Calculated properties

DFT-r2SCAN gives cubic BaO4Sr3 (Pm-3m) a highest polar longitudinal frequency of 461 cm-1.
DFT-r2SCAN gives monoclinic B2O5SrZn (C2) a highest polar longitudinal frequency of 1494 cm-1.
r2SCAN and r2SCAN+rVV10 predicts that CaMgP2Se6 (R3) has a highest polar longitudinal frequency of 484 cm-1.
DFT-r2SCAN predicts that Y2HfO5 (Pnma) has a highest polar longitudinal frequency of 771 cm-1.
DFT-r2SCAN gives orthorhombic F8Mg2SnZn (Cmmm) a highest polar longitudinal frequency of 574 cm-1.
r2SCAN+U and HSE06 gives orthorhombic O3SmTi (Pnma) a highest polar longitudinal frequency of 685 cm-1.
r2SCAN+U and HSE06 gives orthorhombic CoLi3Na2O4 (Pnnm) a highest polar longitudinal frequency of 775 cm-1.
DFT-r2SCAN predicts that cubic Al3As4Ga (P-43m) has a highest polar longitudinal frequency of 395 cm-1.
r2SCAN+U and HSE06 predicts that trigonal IrMnO6Sr (P312) has a highest polar longitudinal frequency of 710 cm-1.
r2SCAN and r2SCAN+rVV10 gives LaSe2 (P21/c) a highest polar longitudinal frequency of 204 cm-1.
r2SCAN and PBEsol+U predicts that monoclinic CrS6ScY2 (P2_1/c) has a highest polar longitudinal frequency of 377 cm-1.
DFT-r2SCAN predicts that alpha-O4SiTh has a highest polar longitudinal frequency of 1038 cm-1.
r2SCAN+U and HSE06 gives triclinic CoNiO12V4 (P1) a highest polar longitudinal frequency of 1039 cm-1.
DFT-r2SCAN predicts that orthorhombic NaSi2O4(OH)·H2O (Fdd2) has a highest polar longitudinal frequency of 3675 cm-1.
r2SCAN and r2SCAN+rVV10 gives monoclinic CaO6Te2Zn (C2/c) a highest polar longitudinal frequency of 812 cm-1.
r2SCAN and r2SCAN+rVV10 predicts that orthorhombic GaScTe3 (Pnma) has a highest polar longitudinal frequency of 266 cm-1.
r2SCAN and r2SCAN+rVV10 gives monoclinic O6Sb2U (C2/m) a highest polar longitudinal frequency of 901 cm-1.
DFT-r2SCAN gives thortveitite-type Cd2O7V2 a highest polar longitudinal frequency of 996 cm-1.
r2SCAN+U and HSE06 gives monoclinic O9Sr2V3 (Cc) a highest polar longitudinal frequency of 978 cm-1.
r2SCAN+rVV10 and PBEsol+U gives triclinic FeIn2Se3Te (P1) a highest polar longitudinal frequency of 240 cm-1.
r2SCAN and r2SCAN+rVV10 gives C3H11NO7P2Zn (P-1) a highest polar longitudinal frequency of 3252 cm-1.
r2SCAN and r2SCAN+rVV10 predicts that PdGeS3 (C2/m) has a highest polar longitudinal frequency of 428 cm-1.
DFT-r2SCAN gives cubic GeIrMnTi (F-43m) a highest polar longitudinal frequency of 346 cm-1.
DFT-r2SCAN gives α-Zn3(PO4)2 (C2/c) a highest polar longitudinal frequency of 1185 cm-1.